Calculated properties

| formula | symmetry | system | functional | result | experiment |
|---|---|---|---|---|---|
| beta1-NdMg3 | - | - | r2SCAN | density 3.57 g/cm³; energy above competing phases -35 meV/atom; states at Fermi level 0.48 per eV per atom | - |
| hexagonal SrNiSi | P6_3/mmc | - | r2SCAN | density 4.49 g/cm³; cohesive energy 4.13 eV/atom; states at Fermi level 1.00 per eV per atom | - |
| LiMg2Ag | Fm-3m | - | PBE | density 3.63 g/cm³; energy above competing phases -52 meV/atom; cohesive energy 2.00 eV/atom; states at Fermi level 0.35 per eV per atom | - |
| rhombohedral GdTiC2 | R-3m | - | PBE | density 7.23 g/cm³; energy above competing phases 328 meV/atom; cohesive energy 6.40 eV/atom; states at Fermi level 0.50 per eV per atom | - |
| KPtBi | P21/m | no spin | r2SCAN | density 7.86 g/cm³; cohesive energy 3.32 eV/atom; states at Fermi level 0.46 per eV per atom | - |
| K3Pt4In2 | Imma | - | r2SCAN | density 9.57 g/cm³; energy above competing phases 38 meV/atom; cohesive energy 3.68 eV/atom; states at Fermi level 0.30 per eV per atom | - |
| rhombohedral TeO3 | R-3 | - | r2SCAN+rVV10 | density 5.31 g/cm³; cohesive energy 3.70 eV/atom | TeO3 (amorphous, α): density = 5.075 g/cm³ (289 K) |
| tetragonal MgV2O4 | I4_1/a | - | r2SCAN+U | density 4.22 g/cm³; energy above competing phases -33 meV/atom | MgV2O4 (spinel, Fd-3m): density = 4.246 g/cm³ (X-ray density) |